First-principles data

PBE+D3(BJ) gives SnReS<sub>3</sub>Te (space group P3m1, no. 156) a density of states within about 0.2 eV of the Fermi level of 0.502 states/eV per atom.

GGA-PBEsol predicts that a sheet of MnFeTe2 (+1% uniaxial strain in its plane, at right angles to a shortest lattice vector) has a calculated band gap of 0.00 eV.

MACE-MPA-0 (machine-learned potential) predicts that In2AlP2As (space group P3m1) has an elastic constant C44 of 23.82 GPa.

EAM (force field) gives AgMo<sub>7</sub> (space group Im-3m, no. 229) a longitudinal speed of sound in a polycrystal of 5.962 km/s, a transverse speed of sound in a polycrystal of 3.266 km/s and an elastic Debye temperature of 430.8 K.